| Crystal | Symmetry | Method | Isochoric specific heat at 298 K [J/(g K)] |
|---|---|---|---|
| Ba2CuGaS4 | P21/m | DFT-r2SCAN | 0.348 |
| SrCO3 (strontium carbonate) | No. 11 | DFT-r2SCAN | 0.553 |
| Co(CH4N2S)2(SCN)2 | P-1 | r2SCAN+rVV10 | 0.932 |
| Ga2AlN3 | Imm2 | DFT-r2SCAN | 0.477 |
| Ba3Sr2CaO6 | C2/m | DFT-r2SCAN | 0.379 |
| ABW-type LiZnPO4·H2O | - | DFT-r2SCAN | 0.825 |
| Mg2OSe | Pmmn | DFT-r2SCAN | 0.586 |
| Bi2CuO4 | I4cm | DFT-r2SCAN | 0.261 |
| RbNbF6 (rubidium hexafluoroniobate) | No. 148 | DFT-r2SCAN | 0.574 |
| La4Ga2O9 | P21/c | DFT-r2SCAN | 0.365 |
| CsLiN2H4S2O6 | No. 2 | DFT-r2SCAN | 0.663 |
| Mg6SiO8 | Fm-3m | DFT-r2SCAN | 0.860 |
| TlAuCl4 (thallium tetrachloroaurate) | No. 15 | r2SCAN+rVV10 | 0.259 |
| stranskiite (CuZn2(AsO4)2) | - | DFT-r2SCAN | 0.506 |
| Sr2FeO3Br | No. 129 | r2SCAN+U+rVV10 | 0.419 |
| Mn2Fe(PO4)3 | No. 15 | r2SCAN+U | 0.657 |